Crystal & Case & Functional & Remark & Result \\
\hline
HN(CH₃)₂(ads) → N(CH₃)₂(ads) + H(ads) on Ni-terminated δ-Ni₂Si(100) (axes b < a < c) & - & harmonic transition-state theory on r²SCAN+rVV10//rev-vdW-DF2 & the same calculation in rev-vdW-DF2 missed its lab check on barriers & log10 k_fwd (s⁻¹) at 200 °C -2.2; log10 k_fwd (s⁻¹) at 300 °C 0.3; log10 k_fwd (s⁻¹) at 400 °C 2.1; log10 of the site-normalized backward rate constant in s⁻¹ at unit coverages, 300 °C 2.7; log10 of the reaction probability per incident gas molecule at 300 °C -2.3 \\
reaction RuCp2* → Ru(Cp)* + (Cp)* on Ru(10-15) precovered with 1.8 (Cp) per nm² & A = 1.69 nm² & harmonic transition-state theory on rev-vdW-DF2 & this method missed its lab check on clean surfaces' barriers; the barrier may be too high, as the path starts above the reactants' lowest state; may be too fast, as any rise to the separated fragments isn't counted & log10 k_fwd (s⁻¹) at 200 °C 6.6; log10 k_fwd (s⁻¹) at 300 °C 7.7; log10 k_fwd (s⁻¹) at 400 °C 8.5; log10 of the unblocked reaction probability per gas-surface encounter at 300 °C (no blocking by the layer) 0.0 \\
the reaction BHF* → BF* + H* on Ir(111) & - & harmonic transition-state theory on rev-vdW-DF2 & this method missed its lab check on barriers; the saddle is mainly another motion than the bond's breaking & log10 k_fwd (s⁻¹) at 200 °C 11.7; log10 k_fwd (s⁻¹) at 300 °C 11.8; log10 k_fwd (s⁻¹) at 400 °C 11.9; log10 of the site-normalized backward rate constant in s⁻¹ at unit coverages, 300 °C -0.3 \\
reaction AlH2(iPr-amd)* → AlH2* + iPr-amd* on Al-terminated θ-CuAl2(001) & iPr-amd: N,N'-diisopropylacetamidinate & harmonic transition-state theory on rev-vdW-DF2 & this method missed its lab check on barriers; the barrier may be too low, as DFT didn't follow the whole path; DFT didn't follow the whole path & log10 k_fwd (s⁻¹) at 200 °C 4.9; log10 k_fwd (s⁻¹) at 300 °C 6.5; log10 k_fwd (s⁻¹) at 400 °C 7.7; log10 of the site-normalized backward rate constant in s⁻¹ at unit coverages, 300 °C 5.8; log10 of the reaction probability per incident gas molecule at 300 °C 0.0 \\
decomposition of surface-bound CH₃C(O)O to surface-bound CH₂C(O)O and hydrogen adatom on Cu(111) & - & harmonic transition-state theory on r²SCAN+rVV10//rev-vdW-DF2 & the same calculation in rev-vdW-DF2 missed its lab check on barriers & log10 k_fwd (s⁻¹) at 200 °C -4.7; log10 k_fwd (s⁻¹) at 300 °C -1.8; log10 k_fwd (s⁻¹) at 400 °C 0.3; log10 of the site-normalized backward rate constant in s⁻¹ at unit coverages, 300 °C 6.2 \\
dissociation of SiHCl* into SiH* and Cl* on the Si-terminated HfSi(210) surface (lattice parameters b < c < a) & - & harmonic transition-state theory on r²SCAN+rVV10//rev-vdW-DF2 & the same calculation in rev-vdW-DF2 missed its lab check on barriers & log10 k_fwd (s⁻¹) at 200 °C 11.3; log10 k_fwd (s⁻¹) at 300 °C 11.5; log10 k_fwd (s⁻¹) at 400 °C 11.7; log10 of the site-normalized backward rate constant in s⁻¹ at unit coverages, 300 °C 10.2 \\
decomposition of surface-bound CCHCHCCHO to surface-bound CHCCHCHC and oxygen adatom on Rh(211) & - & harmonic transition-state theory on rev-vdW-DF2 & this method missed its lab check on barriers & log10 k_fwd (s⁻¹) at 200 °C 4.6; log10 k_fwd (s⁻¹) at 300 °C 6.0; log10 k_fwd (s⁻¹) at 400 °C 7.0; log10 of the site-normalized backward rate constant in s⁻¹ at unit coverages, 300 °C 2.7 \\
reaction C2H4* → 2 CH2* on Mo/Si-terminated tetragonal MoSi2(110) & - & harmonic transition-state theory on optB88-vdW//rev-vdW-DF2 & the same calculation in rev-vdW-DF2 missed its lab check on barriers & log10 k_fwd (s⁻¹) at 200 °C -1.3; log10 k_fwd (s⁻¹) at 300 °C 1.4; log10 k_fwd (s⁻¹) at 400 °C 3.3; log10 of the site-normalized backward rate constant in s⁻¹ at unit coverages, 300 °C 0.7; log10 of the reaction probability per incident gas molecule at 300 °C -6.1 \\
elementary step N(CH₃)₂* → CH₃NCH₂* + H* at the Al/Rh-terminated (110) surface of RhAl & - & harmonic transition-state theory on RPBE//rev-vdW-DF2 & - & log10 k_fwd (s⁻¹) at 200 °C 6.6; log10 k_fwd (s⁻¹) at 300 °C 7.7; log10 k_fwd (s⁻¹) at 400 °C 8.5; log10 of the site-normalized backward rate constant in s⁻¹ at unit coverages, 300 °C 7.3 \\
decomposition of surface-bound CH₃CH(CH₂)OH to surface-bound CH₃C(CH₂)OH and hydrogen adatom on Mo(110) & - & harmonic transition-state theory on RPBE//rev-vdW-DF2 & - & log10 k_fwd (s⁻¹) at 200 °C 10.8; log10 k_fwd (s⁻¹) at 300 °C 11.1; log10 k_fwd (s⁻¹) at 400 °C 11.4; log10 of the site-normalized backward rate constant in s⁻¹ at unit coverages, 300 °C 6.1 \\
loss of one H atom from adsorbed SiHCl to the surface, forming SiCl* and H*, on Si-terminated CoSi₂(111) & - & harmonic transition-state theory on r²SCAN+rVV10//rev-vdW-DF2 & the same calculation in rev-vdW-DF2 missed its lab check on barriers & log10 k_fwd (s⁻¹) at 200 °C 4.3; log10 k_fwd (s⁻¹) at 300 °C 5.9; log10 k_fwd (s⁻¹) at 400 °C 7.0; log10 of the site-normalized backward rate constant in s⁻¹ at unit coverages, 300 °C 2.7 \\
loss of one I atom from adsorbed SiH₃I to the surface, forming SiH₃* and I*, on Si-terminated Mo₃Si(110) & - & harmonic transition-state theory on RPBE//rev-vdW-DF2 & it probably has a faster way to split & log10 k_fwd (s⁻¹) at 200 °C 11.3; log10 k_fwd (s⁻¹) at 300 °C 11.5; log10 k_fwd (s⁻¹) at 400 °C 11.7; log10 of the site-normalized backward rate constant in s⁻¹ at unit coverages, 300 °C 10.1; log10 of the reaction probability per incident gas molecule at 300 °C 0.0 \\
the reaction CH3CH(CH2)NC(CH3)NCH(CH3)CH3* → CH3CH(CH)NC(CH3)NCH(CH3)CH3* + H* on Al/Co-terminated CoAl(110) & - & harmonic transition-state theory on rev-vdW-DF2 & this method missed its lab check on barriers; the program warned about an electronic state & log10 k_fwd (s⁻¹) at 200 °C 10.3; log10 k_fwd (s⁻¹) at 300 °C 10.9; log10 k_fwd (s⁻¹) at 400 °C 11.3; log10 of the site-normalized backward rate constant in s⁻¹ at unit coverages, 300 °C 7.9 \\
SiBr₂Cl* → SiBrCl* + Br* on C49 TiSi₂(021) (Si-terminated, a < c < b setting) & - & harmonic transition-state theory on optB88-vdW//rev-vdW-DF2 & the same calculation in rev-vdW-DF2 missed its lab check on barriers & log10 k_fwd (s⁻¹) at 200 °C 8.0; log10 k_fwd (s⁻¹) at 300 °C 8.8; log10 k_fwd (s⁻¹) at 400 °C 9.4; log10 of the site-normalized backward rate constant in s⁻¹ at unit coverages, 300 °C 3.3 \\
the reaction CH3CCH* → CH3CC* + H* on Al-terminated γ-TiAl(110) & - & harmonic transition-state theory on optB88-vdW//rev-vdW-DF2 & the same calculation in rev-vdW-DF2 missed its lab check on barriers & log10 k_fwd (s⁻¹) at 200 °C 8.8; log10 k_fwd (s⁻¹) at 300 °C 9.6; log10 k_fwd (s⁻¹) at 400 °C 10.1; log10 of the site-normalized backward rate constant in s⁻¹ at unit coverages, 300 °C 5.8; log10 of the reaction probability per incident gas molecule at 300 °C 0.0 \\
the reaction AlH3Cl* + WO2Cl* → WHO2Cl* + AlH2Cl* on W(110) & - & harmonic transition-state theory on optB88-vdW//rev-vdW-DF2 & the same calculation in rev-vdW-DF2 missed its lab check on barriers & log10 of the forward reaction rate per site in s⁻¹ at unit coverages and 200 °C 7.1; log10 of the forward reaction rate per site in s⁻¹ at unit coverages and 300 °C 8.0; log10 of the forward reaction rate per site in s⁻¹ at unit coverages and 400 °C 8.6; log10 of the site-normalized backward rate constant in s⁻¹ at unit coverages, 300 °C 10.6 \\
dissociation of cyclo[C(CHCH₂)CHCHCHCH]* into cyclo[C(CCH₂)CHCHCHCH]* and H* on the Ru/Si-terminated (110) slab of CsCl-type RuSi & - & harmonic transition-state theory on rev-vdW-DF2 & this method missed its lab check on barriers; the barrier may be too low, as DFT didn't follow the whole path & log10 k_fwd (s⁻¹) at 200 °C 1.3; log10 k_fwd (s⁻¹) at 300 °C 3.4; log10 k_fwd (s⁻¹) at 400 °C 4.9; log10 of the site-normalized backward rate constant in s⁻¹ at unit coverages, 300 °C 6.5 \\
W(CH₂)(CH₃)(a) → W(CH₃)(a) + CH₂(a) at the Si-terminated WSi₂(112) surface, tetragonal polymorph & - & harmonic transition-state theory on rev-vdW-DF2 & this method missed its lab check on barriers & log10 k_fwd (s⁻¹) at 200 °C 1.0; log10 k_fwd (s⁻¹) at 300 °C 3.2; log10 k_fwd (s⁻¹) at 400 °C 4.8 \\
elementary step CH₃NC(CH₃)NCH₂* → CH₃CNCH₂* + CH₃N* on NiSi(111) with mixed Ni/Si termination & - & harmonic transition-state theory on r²SCAN+rVV10//rev-vdW-DF2 & the same calculation in rev-vdW-DF2 missed its lab check on barriers; the surface itself rearranges & log10 k_fwd (s⁻¹) at 200 °C 2.6; log10 k_fwd (s⁻¹) at 300 °C 4.3; log10 k_fwd (s⁻¹) at 400 °C 5.6; log10 of the site-normalized backward rate constant in s⁻¹ at unit coverages, 300 °C 0.4; log10 of the reaction probability per incident gas molecule at 300 °C 0.0 \\
the reaction CH3CH(CH2)CH3* → CH3C(CH2)CH3* + H* on Al-terminated RuAl(100) & - & harmonic transition-state theory on optB88-vdW//rev-vdW-DF2 & the same calculation in rev-vdW-DF2 missed its lab check on barriers & log10 k_fwd (s⁻¹) at 200 °C 4.3; log10 k_fwd (s⁻¹) at 300 °C 5.9; log10 k_fwd (s⁻¹) at 400 °C 6.9; log10 of the site-normalized backward rate constant in s⁻¹ at unit coverages, 300 °C 8.4 \\
the reaction CHNH* → CH* + NH* on Mo/N-terminated β-Mo2N(001) & - & harmonic transition-state theory on optB88-vdW//rev-vdW-DF2 & the same calculation in rev-vdW-DF2 missed its lab check on barriers & log10 k_fwd (s⁻¹) at 200 °C -4.1; log10 k_fwd (s⁻¹) at 300 °C -1.0; log10 k_fwd (s⁻¹) at 400 °C 1.2; log10 of the site-normalized backward rate constant in s⁻¹ at unit coverages, 300 °C -9.3 \\
loss of one H atom from adsorbed CH₂OH to the surface, forming CHOH* and H*, on Si-terminated TaSi₂(10-12) & - & harmonic transition-state theory on r²SCAN+rVV10//rev-vdW-DF2 & the same calculation in rev-vdW-DF2 missed its lab check on barriers & log10 k_fwd (s⁻¹) at 200 °C 1.3; log10 k_fwd (s⁻¹) at 300 °C 3.4; log10 k_fwd (s⁻¹) at 400 °C 4.9 \\
reaction Al(CH3CH(CH3)O)(N(CH3)2)2* → Al(CH3CH(CH3)O)(N(CH3)2)* + N(CH3)2* on Al-terminated Al3Ti(110) & - & harmonic transition-state theory on r²SCAN+rVV10//rev-vdW-DF2 & the same calculation in rev-vdW-DF2 missed its lab check on barriers & log10 k_fwd (s⁻¹) at 200 °C 6.5; log10 k_fwd (s⁻¹) at 300 °C 7.8; log10 k_fwd (s⁻¹) at 400 °C 8.7; log10 of the site-normalized backward rate constant in s⁻¹ at unit coverages, 300 °C 6.1; log10 of the reaction probability per incident gas molecule at 300 °C 0.0 \\
conversion of adsorbed CH₃C(C)NCHC and adsorbed oxygen into adsorbed CH₂C(C)NCHC and adsorbed OH on Ni(111) & - & harmonic transition-state theory on rev-vdW-DF2 & this method missed its lab check on barriers & log10 of the forward reaction rate per site in s⁻¹ at unit coverages and 200 °C 0.4; log10 of the forward reaction rate per site in s⁻¹ at unit coverages and 300 °C 2.4; log10 of the forward reaction rate per site in s⁻¹ at unit coverages and 400 °C 3.8; log10 of the site-normalized backward rate constant in s⁻¹ at unit coverages, 300 °C 9.6 \\